DFT results

Crystal & Symmetry & Case & Theory & Remark & Result \\
\hline
hydroxylated hexagonal La2O3(0001), with 10.0 OH per nm² & - & surface O atom (bonded to H and 2 La; donating an H bond to O; 0.1 Å above the adsorbate-free surface's top heavy atom) beside the adsorbed product of the step O-Zr(NEtMe)3* + H2O → O-Zr(NEtMe)2(OH)* + HNEtMe (earlier: Zr(NEtMe)4 binds at O-H and loses NEtMe as HNEtMe), coverage 0.83 per nm² & r²SCAN+rVV10 & one of several forms of this termination; the surface is metastable, as it has a lower form; the product may have lower forms & internuclear distance of the oxygen-hydrogen bond 0.97 Å; shortest O–La bond length 2.45 Å; length of the longest oxygen–lanthanum bond 2.50 Å; length of the hydrogen bond donated to oxygen, measured between H and the acceptor 1.92 Å \\
rutile SnO$_{2}$ & P4$_{2}$/mnm & Li in an interstitial position ($\mathrm{Li_{i}}$), N$_{defect}$ = 1e20 cm^-3, charge state +1, free-carrier scattering omitted & PBEsol (partly with r²SCAN force constants) + T-matrix and Boltzmann transport & the same calculation in r2SCAN missed its lab check on dopants that give free carriers; the defect's scattering is probably a little low & average rate of phonon scattering by defects at 1.5 THz 0.90 ns⁻¹; average rate of phonon scattering by defects at 2 THz 4.8 ns⁻¹; average rate of phonon scattering by defects at 3 THz 29 ns⁻¹; average rate of phonon scattering by defects at 4 THz 26 ns⁻¹; average rate of phonon scattering by defects at 6 THz 37 ns⁻¹; average rate of phonon scattering by defects at 8 THz 85 ns⁻¹ \\
scission of surface-bound IrH(PF$_{3}$)$_{4}$ into surface-bound IrH(PF$_{3}$)$_{3}$ and PF$_{3}$ on Ir(111) predosed with P to 5.0 atoms/nm² & - & A = 1.61 nm² & harmonic transition-state theory on optB88-vdW//rev-vdW-DF2 & the same calculation in rev-vdW-DF2 missed its lab check on clean surfaces' barriers; the surface itself rearranges; the layer rearranges into a higher form than its reference, and a lower one may exist & log₁₀(k_−1/s⁻¹), reverse step, per site with θ = 1 for each reacting adsorbate, T = 300 °C -4.8 \\
nearest-neighbor O_Se–O_Se pair on opposite sides of a free-standing 2H-MoSe$_{2}$ monolayer & - & - & HSE & not checked against measurements & complex binding energy for neutral defects (isolated defects minus complex) 0.23 eV \\
amorphous Si2N2O with 1.7 NH2, 3.4 OH and 3.4 NH per nm² & - & etch step (*N)(*O)2SiF + HF(g) → (*N)(*O)SiF2 + *OH (HF breaking the Si-O back bond), at the Si that starts bonded to F at 1.59, O at 1.62, O at 1.62 and N at 1.70 Å, whose 1.62 Å bond breaks, 1.18 nm² cell & transition-state theory on HSE06-D3(BJ)//r²SCAN+rVV10 & r2SCAN+rVV10 missed its lab check on barriers; a higher saddle may lie on the way; its edge-sharing tetrahedra may be unusually reactive; one patch of a glass that a learned potential made; one site of one small amorphous model; the surface is metastable, as it has a lower form & base-10 logarithm of the reaction rate in s⁻¹ per unoccupied site, starting from the gaseous reactant at 1 Torr and 250 °C -1.8; base-10 logarithm of the reaction rate in s⁻¹ per unoccupied site, starting from the gaseous reactant at 1 Torr and 600 °C 0.0; log10 of the rate constant in s⁻¹ for reaction from the adsorbed state at 25 °C -7.1; log10 of the rate constant in s⁻¹ for reaction from the adsorbed state at 250 °C 1.4; log10 of the rate constant in s⁻¹ for reaction from the adsorbed state at 600 °C 6.0 \\
the reaction Rh(acac)(cod)* → Rh(acac)* + cod* on Rh(111) precovered with 5.7 CO per nm² & - & 1.57 nm² cell, acac: acetylacetonate, cod: 1,5-cyclooctadiene & optB88-vdW//rev-vdW-DF2 & the same calculation in rev-vdW-DF2 missed its lab check on clean surfaces' barriers; the clean surface's value is doubtful; only an estimate, as no saddle converged; it binds differently on the clean surface & coverage-induced shift of the transition-state energy from its clean-surface value, both relative to the gas phase 0.44 eV \\
clean β-Ga$_{2}$O$_{3}$(010) surface & - & surface Ga atom (bonded to 3 O, and to N of the adsorbate; level with the adsorbate-free surface's top heavy atom; Ga-O 1.78 to 1.88 Å, Ga-adsorbate N 2.05 Å) beside reacted SiMe2(NMe2)2 (split into C4H12NSi (on Ga and O) and C2H6N (on Ga)), surface coverage 0.73 nm⁻² & HSE06 ΔSCF on r²SCAN+rVV10 geometries & its lab check passed, but had no case like this; the surface is metastable, as it has a lower form; other products may be lower & gallium 2p3/2 core-electron binding energy shift (ΔCEBE) from the same level in the substrate -0.21 eV \\
surface reaction MoF$_{6}$_ad → MoF$_{5}$_ad + F_ad on Si-terminated Mo$_{3}$Si(110) in the presence of 14.8 coadsorbed H per nm² & - & A = 1.35 nm² & harmonic transition-state theory on r²SCAN+rVV10//rev-vdW-DF2 & the same calculation in rev-vdW-DF2 missed its lab check on clean surfaces' barriers; any barrier to entering the layer is left out; may be too fast, as any rise to the separated fragments isn't counted & log10 of the unblocked reaction probability per gas-surface encounter at 300 °C (no blocking by the layer) 0.0 \\